First-principles data

MgFe4Rh5 [P4/mmm] | MACE-MPA-0 (machine-learned potential) | lowest optical phonon at the zone centre (negative if imaginary) 66.90 cm⁻¹
triclinic Ag6 Al2 Ga4 S3 Se9 [P1] | PBEsol | energy of formation -0.50 eV per atom
trigonal Mn1 P2 Ti6 [P31m], vanadium-on-Ti substitution (12-fold site), substituted fraction x = 1/18 | r2SCAN-L (remark: doubtful: it includes the strain energy of another functional's geometry) | substitution energy 0.00 eV
monoclinic ordered AgGaS0.5Te1.5 [C2], As-on-Te substitution (As_Te) (site 1 of 2), substituted fraction x = 1/12 | r2SCAN | computed widest gap near the Fermi level 0.630 eV | computed gap between filled and empty levels 0.112 eV
IrNi6Ag [P4/mmm] | PBEsol | density of states within about 0.4 eV of the Fermi level 1.510 states/eV per atom | spin polarisation near the Fermi level -24.74 % | largest spin moment on one atom 0.501 μB
tetragonal Au5 Mg1 Sr1 [I-4m2], (100) facet, 14.3-Å-thick slab | r2SCAN | density of states within about 0.2 eV of the Fermi level 0.279 states/eV per atom
Cd2SnSiAs4 [I-42m], Ag substituting for Cd, 1 in 8 | HSE06 | density of states within about 0.4 eV of the Fermi level 0.155 states/eV per atom
rhombohedral Co1 Ni1 [R-3m], Cu-on-Co substitution (Cu_Co), doped with 25% copper | BLYP | density of states within about 0.4 eV of the Fermi level 1.214 states/eV per atom | spin polarisation near the Fermi level -59.21 % | net spin moment of the cell 6.901 μB | largest spin moment on one atom 1.610 μB
L12 TaRh3 [Pm-3m], In substituting for Ta, 1 in 8 | TM | density of states within about 0.4 eV of the Fermi level 0.657 states/eV per atom
tetragonal Pt2 Si1 [I4/mmm], Li-on-Pt substitution (Li_Pt), substituted fraction x = 1/32 | r2SCAN+SOC | density of states within about 0.4 eV of the Fermi level 0.299 states/eV per atom
triclinic Ba2 N3 P1 [P-1], (001) facet, 18.8-Å-thick slab | r2SCAN+D3(BJ)-ATM+SOC (remark: doubtful: it includes the strain energy of another functional's geometry) | surface energy 0.99 J/m²
trigonal Al2 As3 In4 P3 [P3m1], neutral In on the P site (In_P) (site 1 of 3), 48 atoms per supercell | LDA (remark: doubtful) | net spin moment of the cell 0.003 μB
Ca3CrN3 [Cmcm], (001) surface, 5.0 Å film | r2SCAN+rVV10 | largest spin moment on one atom 0.134 μB
monoclinic Ga2 Te5 [C2/m] | PET-OMAD-S+D3(BJ) (machine-learned potential) | lowest optical phonon at the zone centre (negative if imaginary) 42.73 cm⁻¹
tetragonal Al2 Ru1 [I4/mmm], (001) facet, 8.4-Å-thick slab | WC (remark: doubtful: it includes the strain energy of another functional's geometry) | surface energy 1.80 J/m²
ScSe5 [Cmcm] | r2SCAN (remark: doubtful) | density of states within about 0.4 eV of the Fermi level 0.359 states/eV per atom
rhombohedral Bi1 In1 Te2 [R3m], (11-20) facet, 6.6-Å-thick slab | HSE06 | electron affinity 3.85 eV
tetragonal Ag1 Sr2 Zn1 [P4/mmm], neutral missing Ag atom (v_Ag), 32 atoms per supercell | N12 | density of states within about 0.4 eV of the Fermi level 0.742 states/eV per atom
monoclinic ordered CdS0.2Se0.4Te0.4 [Cm], (010) facet, 4.4-Å-thick slab | PBEsol+D3 (remark: doubtful: it includes the strain energy of another functional's geometry) | surface energy 0.42 J/m²
Y6PdPtAg4 [I4/mmm] | MACE-MPA-0 (machine-learned potential) | shear modulus (Hill average) 30.12 GPa | Young's modulus (Hill average) 79.03 GPa | highest zone-centre vibration of the computed cell 139.4 cm⁻¹ | energy of mixing from Y3PtAg2 and Y3PdAg2 in the P4/mmm structure -2.244 meV/atom | Poisson's ratio (Hill average) 0.312 | longitudinal speed of sound in a polycrystal 3.836 km/s
Fe2Ni3Cu [P4/mmm], (110) surface, 7.0 Å film | HSE06 (remark: doubtful: the run may have ended in a false, metastable or unconverged electronic or spin state) | density of states within about 0.2 eV of the Fermi level 0.238 states/eV per atom | spin polarisation near the Fermi level 0.60 % | largest spin moment on one atom 3.395 μB
monoclinic Ca4 Hf4 O11 [Pm], Nb-on-Hf substitution (Nb_Hf) (6-fold site), substituted fraction x = 1/8 | PBEsol (remark: doubtful: two programs disagree under PBEsol) | substitution energy 3.07 eV
ZrNb5N6 [P-6m2], neutral Nb vacancy (site 3 of 3), 48-atom cell, from the pure elements | PBEsol | defect formation energy 2.66 eV
tetragonal Ag2 Si1 Te4 Zn1 [I-42m], Ga-on-Si substitution (Ga_Si), substituted fraction x = 1/5 | r2SCAN (remark: doubtful) | substitution energy -0.80 eV
Bi1 Ti1 Zn1, (001) surface slab, t_film ≈ 14 Å, surface ∥ parent {001}_tet | HSE03+SOC | density of states within about 0.2 eV of the Fermi level 0.475 states/eV per atom
Bi1 Fr1 Zn1, (11-20) surface slab, thickness ~9 Å, Sb replacing the outermost Bi atoms | r2SCAN | electron affinity 2.40 eV
hexagonal Ga2S3, Sb-on-Ga substitution (Sb_Ga) (site 1 of 2), substituted fraction x = 1/12 | rSCAN (remark: doubtful: it includes the strain energy of another functional's geometry) | substitution energy 2.23 eV
cubic H6 Mg2 Ru1 [Fm-3m], (111) facet, 3.8-Å-thick slab | BLYP | ionization potential 4.98 eV
orthorhombic O2 Sn1 [Pnma], (001) facet, 16.9-Å-thick slab | rigid-ion Morse (force field) | surface energy 1.35 J/m²
Ir2Ni, (001) film, about 12 Å thick ({110} on the underlying cubic axes) | mBEEF | density of states within about 0.2 eV of the Fermi level 1.336 states/eV per atom
orthorhombic ordered AgTe0.5S0.5 [Cmc2_1], (110) facet, 12.2-Å-thick slab | optB86b-vdW (remark: doubtful: it includes the strain energy of another functional's geometry) | surface energy 0.55 J/m²
monoclinic Ba1 Se3 Si1 [C2/m], As-on-Se substitution (As_Se) (3-fold site), doped with 8.33% arsenic | mBEEF | net spin moment of the cell 1 μB | largest spin moment on one atom 0.318 μB